[PBEsol + a Boltzmann size-effect model] C15 Al₂Ca, Fuchs–Sondheimer p = 0, no grain-boundary scattering, averaged over orientations (remark: not checked against measurements; its bulk resistivity comes from a calculation that missed its lab check): thin-film resistivity at 295 K (5 nm thick) = 20.8 μΩ cm, thin-film resistivity at 295 K (10 nm thick) = 15.5 μΩ cm, thin-film resistivity at 295 K (20 nm thick) = 12.8 μΩ cm, thin-film resistivity at 295 K (50 nm thick) = 11.1 μΩ cm
[LAK on r2SCAN geometries] underdense amorphous InGaZnO₄ of density 5.53 g/cm³, In atom (neighbours O at 2.09, 2.15, 2.18, 2.20, 2.25 and 2.26 Å; nearest metal Ga at 2.79 Å; 4.91 Å from the defect) at an O vacancy holding one H (charge 0; as H on metal; the missing O was bonded to 2 In and 1 Zn; nearest metals In at 1.9 Å, In at 2.3 Å, Zn at 2.4 Å, In at 3.2 Å and Zn at 3.3 Å) (remark: a learned potential made the glass; this form is never the stable one in HSE06): net s spin on the atom (in its PAW sphere) = 0.002 electrons, net p spin on the atom (in its PAW sphere) = 0.000 electrons, net d spin on the atom (in its PAW sphere) = 0.001 electrons
[harmonic transition-state theory on r2SCAN+rVV10//rev-vdW-DF2] the reaction SiHN(C(CH3)(NCH(CH3)2))(CH(CH3)2)* → SiN(C(CH3)(NCH(CH3)2))(CH(CH3)2)* + H* on Si-terminated NiSi2(111) (remark: the same calculation in rev-vdW-DF2 missed its lab check on barriers): log10 of the forward rate constant in s⁻¹ (200 °C) = 8.9, log10 of the forward rate constant in s⁻¹ (300 °C) = 9.6, log10 of the forward rate constant in s⁻¹ (400 °C) = 10.0, log10 of the backward rate constant in s⁻¹ (300 °C, per site at unit coverages) = 8.1
[r2SCAN-D4/SMD//B3LYP-D4] reaction of H₃PO₄ with TiF₃–OTi(OH)₃ (model compound for TiO₂) that cleaves the Ti–O linkage in aqueous solution, 3 additional explicit waters, etchant concentration 1 mol/L, via initial coordination of the entering group to the metal (remark: this method missed its lab check; includes the metal's uptake of water; the metal may hold too few waters; forms with a further bridge, which can be much lower, were left out): Gibbs energy of the product complex relative to the separated reactants (25 °C) = -8.2 kJ/mol
[r2SCAN] vacant O site in a stack of non-crystalline SiO₂ between TaN(001) contacts with 4.0×10¹⁴ more O atoms per cm², site in the amorphous SiO₂ film with 2 Si bonds, 8.0 Å from the electrode's outermost plane at interface 2, 8.0×10¹³ cm⁻² (remark: one site in one model; not checked against measurements): formation energy at the electrode's Fermi level (against O2 molecules) = 5.45 eV, energy to move this site's O to the nearer interface (negative if favourable) = 1.71 eV
[PBE0-D3(BJ)//ωB97X-D3(BJ)] dissociation of TiOBr₂ into TiOBr and Br in the gas phase (remark: not checked against measurements): bond dissociation energy at 0 K = 3.81 eV
[transition-state theory on r2SCAN+rVV10] bare TiN(100), reaction [C2H5O]* + Ru(PhEt)(Et-chd) → [C2H5O]Ru(PhEt)* + Et-chd (Ru(PhEt)(Et-chd) = (1-ethyl-1,4-cyclohexadiene)(ethylbenzene)ruthenium) at a full inhibitor layer of ethanol (bound by EtOH → C2H5O* + ½ H2; 6.7 per nm²), less one molecule per cell,, 1.78 nm² cell, gas at 10 Pa (remark: not checked against measurements; from a constrained structure, not a true saddle; with estimated vibrations): log10 of the reaction probability per collision (250 °C) = -38.2
[r2SCAN-D4//ωB97X-D3(BJ)] oxidative addition CuCl(g) + SiH₂Cl₂(g) → CuH(SiHCl₂)Cl(g) (remark: the same calculation in ωB97M-V missed its lab check on transition metals' reaction enthalpies; a species has a lower, rearranged form; the path may end in a higher isomer of the product; a species is a high-lying triplet, not what would really form): reaction enthalpy at 298 K = 126.4 kJ/mol
[RPBE//rev-vdW-DF2] surface decomposition of SiCl₃CH₃* to SiCl₂CH₃* + Cl* on the Si termination of NbSi₂(101̄2) (remark: the reactant is unbound in this method, so this means little): activation barrier from the adsorbed reactant = 0.86 eV
[r2SCAN+rVV10] SiBr₄ adsorbed on Cl-terminated Si(100)-(2×1) with one Cl per dimer atom, coverage 0.85 × 10¹⁴ cm⁻², molecular state (remark: not checked against measurements): adsorption energy (negative if bound) = -0.34 eV
[r2SCAN] orthorhombic PZO, Mg replacing Pb, site 4g, CN = 4 (O), d_avg = 2.50 Å (remark: this charge state isn't settled): Bader charge of the Mg atom (defect charge 0) = 1.76 e, Bader charge of the Mg atom (defect charge -2) = 1.75 e
[ωB97M-V/SMD//B3LYP-D4] scission of the Si-N bond of SiF₃-NHSiH₃ (a Si3N4 model cluster) by H₂PO₄⁻ in aqueous solution, associative pathway, 3 additional explicit waters, etchant concentration 1 mol/L (remark: this method missed its lab check; ωB97M-V's Si-N barriers are far below those from measured etch rates): gas-phase electronic part of the Gibbs energy barrier at 25 °C = 77.4 kJ/mol, continuum solvation part of the Gibbs energy barrier at 25 °C = -33.4 kJ/mol, zero-point part of the Gibbs energy barrier at 25 °C = -7.1 kJ/mol, thermal enthalpy part of the Gibbs energy barrier at 25 °C = -2.6 kJ/mol, entropic (-TΔS) part of the Gibbs energy barrier at 25 °C = 5.0 kJ/mol
[optB88-vdW//rev-vdW-DF2] W(110) bearing a Cp adlayer, 1.78 nm² surface supercell (remark: not checked against measurements; a forced packing, past saturation): mean formation energy per adsorbate (4.5 per nm², against CH4(g) and H2(g)) = 4.61 eV
[ωB97M-V without VV10//ωB97X-D3(BJ)] gaseous SnMe2(SiH3), name: dimethyl(silyl)tin: dipole moment = 0.82 D
[r2SCAN molecular dynamics] HCl-modified H:Si₀.₅Ge₀.₅(100)-(2×1) (3.3 added HCl/nm², originally one H per dimer atom), recoil ejection of GeH2 from the surface, individual trajectory after a 5.147 eV surface-normal kick toward the vacuum on GeH₂ as a whole, linked to the slab by 2 Ge–Ge bonds, its Ge located 3.37 Å below the uppermost atom, 1.22 nm² cell at 0 K: gain in potential energy (at 249.87 fs) = 3.60 eV, gain in potential energy (at 304.87 fs) = 3.74 eV, gain in potential energy (at 355.47 fs) = 3.79 eV, gain in potential energy (at 406.07 fs) = 3.58 eV
[r2SCAN] an O vacancy with 2 N in place of 2 O beside it near the interface of amorphous Al2O3 on amorphous In3GaZn2O8, 0.4 Å into the amorphous Al2O3 from interface 1 (remark: one site in one model; the glass itself may hold the carrier; the same calculation in HSE06 missed its lab check): transition level above valence band of amorphous In3GaZn2O8 (+1/0) = 0.91 eV